DFT results

Task: estimate the HSE06 on r2SCAN+rVV10 geometries result for B3-type Zn0.67Mg0.33O:Al with cation-site occupancies of 12.5% Al and 6.25% compensating vacancies (relaxed lattice parameters and positions (zero stress), one Zn23Mg16Al6O48 SQS, no configurational averaging) (remark: not checked against measurements).
Answer: valence band edge relative to the wurtzite VBM, with levels aligned at the anions 0.00 eV and conduction-band offset relative to the wurtzite phase, aligned at the anions -0.11 eV

Task: estimate the HSE06 on r2SCAN+rVV10 geometries result for layered hexagonal (held flat) AlN with Sr on 12.5% of the cation sites and Zr on 12.5% of the cation sites (stress-free, one quasi-random Al36Sr6Zr6N48 cell) (remark: not checked against measurements).
Answer: valence band edge relative to the wurtzite VBM, with levels aligned at the anions -0.38 eV and conduction-band offset relative to the wurtzite phase, aligned at the anions 0.25 eV

Task: estimate the HSE06 on r2SCAN+rVV10 geometries result for Li/Y co-substituted ZnO in the layered hexagonal phase, kept flat, with cation-site fractions of 16.7% and 16.7%, respectively (relaxed lattice parameters and positions (zero stress), one Zn32Li8Y8O48 SQS, no configurational averaging) (remark: not checked against measurements).
Answer: valence band edge relative to the wurtzite VBM, with levels aligned at the anions 0.25 eV and conduction-band offset relative to the wurtzite phase, aligned at the anions 0.02 eV

Task: estimate the HSE06 on r2SCAN+rVV10 geometries result for Sr/Ti co-substituted AlN in the layered hexagonal phase, kept flat, with cation-site fractions of 4.17% and 4.17%, respectively (relaxed lattice parameters and positions (zero stress), one Al44Sr2Ti2N48 SQS, no configurational averaging) (remark: not checked against measurements).
Answer: valence band edge relative to the wurtzite VBM, with levels aligned at the anions 0.58 eV and conduction-band offset relative to the wurtzite phase, aligned at the anions -0.54 eV

Task: estimate the HSE06 on r2SCAN+rVV10 geometries result for layered hexagonal BeO alloyed with Mg (50% of the cation sublattice), flat layers imposed (relaxed lattice parameters and positions (zero stress), one Be24Mg24O48 SQS, no configurational averaging) (remark: not checked against measurements).
Answer: valence band edge relative to the wurtzite VBM, with levels aligned at the anions 0.65 eV and conduction-band offset relative to the wurtzite phase, aligned at the anions -0.23 eV

Q: What does HSE06 on r2SCAN+rVV10 geometries give for rock salt Al0.67Sc0.33N with Zn on 4.17% of the cation sites and Hf on 4.17% of the cation sites (stress-free, one quasi-random Al28Sc16Hf2Zn2N48 cell) (remark: not checked against measurements)?
A: The valence band edge relative to the wurtzite VBM, with levels aligned at the anions is 0.77 eV and the conduction-band offset relative to the wurtzite phase, aligned at the anions is -0.83 eV.